Calculated properties

crystal, symmetry, system, theory, remark, result
N on O's site near the interface of amorphous HfO2 on amorphous In3GaZn2O8, -, "6.4 Å into the amorphous In3GaZn2O8 from interface 1, at a site bonded to 1 Ga + 2 In + 1 Zn", HSE06, one site in one model; a metastable level; the glass itself may hold the carrier; includes a wider rearrangement of the stack; not converged with the cell's size; its depth differs with its charge; this method missed its lab check, "(+4/+3) charge transition level above the VBM of amorphous In3GaZn2O8 1.54 eV; thermodynamic transition level (+4/+3), energy below the conduction band minimum of amorphous In3GaZn2O8 0.72 eV; (+4/+3) charge transition level above the VBM of amorphous HfO2 1.70 eV; thermodynamic transition level (+4/+3), energy below the conduction band minimum of amorphous HfO2 3.86 eV"
the reaction Rh(CH2CHCH2)(CO)2* + O* → Rh(CO)2* + CH2CH(CH2)O* on Rh(211) precovered with 7.5 O per nm², -, 1.07 nm² cell, harmonic transition-state theory on rev-vdW-DF2, "this method missed its lab check on clean surfaces' barriers; the layer rearranges into a higher form than its reference, and a lower one may exist; the barrier may be too low, as DFT didn't follow the whole path; DFT didn't follow the whole path; may be too fast, as any rise to the separated fragments isn't counted", "log10 of the forward rate coefficient in s⁻¹ per surface site at 200 °C, for unit coverages of the reactants -4.8; log10 of the forward rate coefficient in s⁻¹ per surface site at 300 °C, for unit coverages of the reactants -1.8; log10 of the forward rate coefficient in s⁻¹ per surface site at 400 °C, for unit coverages of the reactants 0.3"
CH3NCH2 adsorbed on Al-terminated Al3Ta(110) precovered with 17.2 Al per nm², -, 1.4 nm² cell, optB88-vdW//rev-vdW-DF2, the same calculation in rev-vdW-DF2 missed its lab check on clean surfaces; the surface itself rearranges, "surface binding energy of the adsorbate, Eb (negative if bound) -1.78 eV; change in adsorption energy relative to the clean surface (positive = weaker binding) -0.18 eV"
bare monoclinic ZrO2(-111), -, "surface Zr atom (bonded to 7 O, and to O of the adsorbate; 1.5 Å below the adsorbate-free surface's top heavy atom) beside intact adsorbed O3, coverage 0.75 per nm²", r2SCAN ΔSCF on r2SCAN+rVV10 geometries, "its lab check passed, but had no case like this; its calibration, in a metal, may not carry over; less sure for a transition metal in a compound", binding energy Eb of the zirconium 3d5/2 level with respect to the vacuum level of the surface without adsorbates (calibrated to one measured line) 186.75 eV
non-crystalline In-Ga oxide of metal composition In:Ga = 2:1, -, "O atom (neighbours Ga at 2.00 Å (which has 5 O), In at 2.03 Å (5 O), In at 2.22 Å (6 O); 2.71 Å from the defect) at an O vacancy (charge 0; the missing O was bonded to 2 In and 1 Ga; nearest metals In at 1.7 Å, Ga at 1.9 Å, In at 2.4 Å, In at 3.4 Å and In at 3.4 Å), 1 eV broadening, energy scale calibrated to ZnO's measured peak", r2SCAN with half a core hole, such values missed their lab check; a learned potential made the glass; it may ionize in a larger cell, "leading-edge position of the O K-edge XAS at σ_abs = 0.25 Mb 530.72 eV; O K-edge XAS centroid (528–548 eV) 538.26 eV; energy position of peak 1 of 3 in the O K-edge X-ray absorption near-edge structure 533.1 eV; O K-edge NEXAFS peak energy (2nd peak out of 3) 538.3 eV; E_peak (O K-edge absorption, peak 3 of 3) 544.7 eV"
ZnO, P63mc, "wurtzite structure, in uniaxial strain normal to (0001), lateral lattice held", r2SCAN, -, minimum acoustic wave modulus ρv_min² (12% strain in tension) 30.5 GPa
amorphous In-Ga-Zn oxide (In:Ga:Zn = 1:2:1), -, "Zn atom (bonded to 4 O; 3.02 Å from the defect) at interstitial H (charge -1; as a hydroxyl; nearest metals In at 2.5 Å, Zn at 2.6 Å, In at 2.7 Å, In at 2.7 Å and Zn at 2.8 Å)", r2SCAN, "such values missed their lab check; a learned potential made the glass; it may ionize in a larger cell; metals trap two of the electrons, and in HSE06 such forms are almost never as stable as charge +1; includes a lasting rearrangement of the glass", ⁶⁷Zn NQCC (C_Q) -22.2 MHz; asymmetry parameter of the nuclear quadrupole interaction 0.49
amorphous indium gallium zinc oxide with an atomic ratio of In:Ga:Zn = 1:1:4, -, O atom (of those within 4 Å) whose 1s level changes most at an O vacancy (charge 0), LAK on r2SCAN geometries, such values missed their lab check; a learned potential made the glass; some sites may ionize in a larger cell; some sites include a lasting rearrangement of the glass, "mean magnitude of the ¹⁷O quadrupolar coupling constant C_Q over 25 sites 2.73 MHz; unsigned ¹⁷O QCC (C_Q), min. over 25 sites 0.96 MHz; maximum magnitude of the ¹⁷O quadrupolar coupling constant C_Q over 25 sites 5.11 MHz; 1σ spread in the magnitude of C_Q(¹⁷O) across 25 sites 1.12 MHz; mean abs(C_Q) of ¹⁷O bonded to 1 Ga and 3 Zn (5 sites) 2.20 MHz; mean abs(C_Q) of ¹⁷O bonded to 2 In and 2 Zn (3 sites) 2.39 MHz"
"SiO2(101) (α-cristobalite, OSiMe3: 2.4 nm⁻², OH: 2.4 nm⁻²)", -, "F atom (in a molecule with no bond to the surface; bonded to Cl) of intact adsorbed ClF3, coverage 0.61 per nm²", r2SCAN ΔSCF on r2SCAN+rVV10 geometries, "not checked against measurements; one of several forms of this termination; at best metastable, as a reacted form is lower", "initial-state part of the F 1s shift (relative to F bonded to Cl in gaseous ClF3, 1.61 Å from its heavy neighbour) -0.79 eV"
amorphous Ga2O3 (a-Ga2O3), -, "O atom (bonded to 4 Ga at 1.92 to 2.09 Å), defect-free, quenched sample 5", LAK on r2SCAN geometries, such values missed their lab check; a learned potential made the glass, nuclear quadrupole coupling constant C_Q of ¹⁷O -1.25 MHz
diamond cubic Si, -, "Te-Au pair (Te(Si)–Au(Si)), charge 0, spin 1/2, about Cs symmetry, nucleus: Si with 4 Si at 2.36 to 2.37 Å, 3.81 Å from the atom with the most spin, mean of 2 alike", r2SCAN on HSE06 geometries, the isotropic part lacks core polarization, ²⁹Si Fermi contact term -22.9 MHz; anisotropic ²⁹Si hyperfine constant b (A∥ = a + 2b) -3.64 MHz
Ir(acac)3* → Ir(CH3C(O)CC(CH3)O)(acac)2* + H* on Si-modified Ir(211) (Si coverage 2.2 nm⁻²), -, "1.82 nm² cell, acac: acetylacetonate", harmonic transition-state theory on optB88-vdW//rev-vdW-DF2, "the same calculation in rev-vdW-DF2 missed its lab check on clean surfaces' barriers; the barrier may be far too high, as the path may not begin at the reactant's lowest pose; may be too fast, as any rise to the separated fragments isn't counted", lg(k_fwd/s⁻¹) at 200 °C 3.9; lg(k_fwd/s⁻¹) at 300 °C 5.5; lg(k_fwd/s⁻¹) at 400 °C 6.7; log10 of the reactive sticking probability at 300 °C 0.0
"bare tetragonal W2N(001), of the β-Mo2N type", -, "ordered monolayer of the thiol C4H10S (R-SH → RS* + ½ H2, R = butyl), 5.46 molecules per nm², 1 per cell", BEEF-vdW on rev-vdW-DF2 geometries, not checked against measurements, WF of the uncoated surface 4.18 eV
"aqueous Si–Si oxidation with ClO⁻ as the oxidant at the SiF2-Si edge unit of a Si(100) cluster model (ten-atom Si cage, dangling bonds saturated with hydrogen)", -, "3 further explicit waters, etchant at 1 mol/L, one-step oxidation", r2SCAN-D4/SMD//B3LYP-D4, "this method missed its lab check; in ωB97M-V/SMD it lies below a neighboring minimum, so is no barrier from that side", "Gibbs energy of the transition state relative to the separated reactants (2 Si-O bonds form, Si-Si breaks and O-Cl breaks, 25 °C) 30.7 kJ/mol"
non-crystalline In-Ga oxide of metal composition In:Ga = 1:2, -, "O atom (bonded to 2 In and 2 Ga; 3.03 Å from the defect) at interstitial H (charge -1; as H on metal; nearest metals Ga at 1.6 Å, In at 2.1 Å, Ga at 2.8 Å, Ga at 2.8 Å and Ga at 2.8 Å)", r2SCAN, such values missed their lab check; a learned potential made the glass; usually not the lowest form at this charge, nuclear quadrupole coupling constant C_Q of ¹⁷O -1.36 MHz; asymmetry parameter of the nuclear quadrupole interaction 0.44
"heavily gallium-doped ZnTe (F-43m, 1.1×10²¹ dopant atoms/cm³ on 6.25% of the zinc sites)", -, "periodic array of neutral dopants, at the undoped r2SCAN+rVV10 lattice, no spin-orbit coupling", r2SCAN, not checked against measurements; its carriers are neither clearly free nor bound, doping-induced valence band edge shift (aligned at the host cores) -0.023 eV; spectral weight retained by the valence band edge 99 %; gallium character of the valence band edge 0.5 %; valence band edge spin splitting (minority minus majority) 0.020 eV
O vacancy near the interface of HfO2/SiO2 on Si(001) (model 2), -, "0.6 Å into the amorphous SiO2 from interface 3, the second interface of SiO2 with HfO2, at a site bonded to 1 Hf + 1 Si", HSE06, one site in one model; one charge is only metastable; this method missed its lab check; includes rebonding, ΔQ = (Σ mi ΔR_i²)^½ between charge states +1 and 0 8.1 amu^½ Å
corundum (Al2O3), -, "La-Ge pair (La(Al)–Ge(Al)), charge 0, spin 1/2, about C1 symmetry, nucleus: Ge with 6 O at 1.94 to 2.15 Å, part of the defect and with the most spin", PBEsol on HSE06 geometries, this charge is never the stable one, ⁷³Ge quadrupolar coupling constant 18.6 MHz; site spin magnetisation (Voronoi-cell integration) 0.371 electrons
the reaction Si2H6* → 2 SiH3* on Si-terminated TaSi2(10-12) precovered with 7.9 CH3O per nm², -, 1.53 nm² cell, optB88-vdW//rev-vdW-DF2, "the same calculation in rev-vdW-DF2 missed its lab check on clean surfaces' barriers; the layer has a lower arrangement that the search missed; the surface itself rearranges; counts from the reactant's rearranged layer; the top may be too high, as its layer is in a higher form than the reactant's; the search may have missed a lower arrangement of the layer; may include a further rebuilding of the surface; any barrier to entering the layer is left out", apparent activation energy relative to the gas-phase reactant 1.76 eV
gas-phase abstraction from SiH2I2 by atomic fluorine to form SiHI2 and HF, -, -, ωB97X-D3(BJ), -, d(Si-H) for the reacting bond of reactant 1 1.48 Å; Mayer bond order in reactant 1 of the Si–H bond involved in the reaction 0.94; atomic charge of Si in the first reactant from Hirshfeld population analysis 0.24 e
"hydroxylated monoclinic HfO2(-111) surface (2.3 terminal OH/nm², 2.3 bridging OH/nm²)", -, "Ta atom (in C8H20N2OTa; bonded to 2 N and O, and to 2 O of the surface) of the adsorbed product of the step O-Ta(NtBu)(NEt2)2* + H2O → O-Ta(NtBu)(NEt2)(OH)* + HNEt2 (earlier: Ta(NtBu)(NEt2)3 binds at O-H and loses NEt2 as HNEt2), coverage 0.76 per nm²", r2SCAN ΔSCF on r2SCAN+rVV10 geometries, "its lab check passed, but had no case like this; its calibration, in a metal, may not carry over; the product may have lower forms; less sure for a transition metal in a compound", binding energy Eb of the tantalum 4f7/2 level with respect to the vacuum level of the surface without adsorbates (calibrated to one measured line) 30.26 eV
individual H atom on an uncovered InAs(110) substrate, -, -, r2SCAN+rVV10, this method missed its lab check on barriers; the search for paths was incomplete, lowest hopping diffusion barrier 0.951 eV
Ni3Si, Pm-3m, "Ar hopping between interstitial positions, at rest Ar takes a site of Si and pushes that atom out, under 1 bar of Ar, as if the solution stayed dilute and no compound formed", r2SCAN+rVV10 + harmonic transition-state theory on rescaled r2SCAN geometries and vibrations, "not checked against measurements; the lowest interstitial has a host atom off its site, which may take a high barrier to reach; in the undisturbed crystal it would dissolve less, bind to vacancies more strongly and perhaps move faster; the small cell strains the interstitial, raising its energy; the small cell strains the saddle, raising its energy; reaching this path from the most stable site may cost more", common logarithm of the permeability coefficient in atoms per metre per second at 100 °C -154.6; common logarithm of the permeability coefficient in atoms per metre per second at 400 °C -78.9; common logarithm of the permeability coefficient in atoms per metre per second at 800 °C -43.7
reaction 6 Ni(s) + Si2H6(g) → 2 Ni3Si(s) + 3 H2(g), -, -, optB88-vdW//rev-vdW-DF2, not checked against measurements, ΔE_elec of reaction -3.61 eV; reaction free energy at 200 °C with each gas at 1 bar -4.63 eV; reaction free energy at 300 °C with each gas at 1 bar -4.82 eV; reaction free energy at 400 °C with each gas at 1 bar -5.02 eV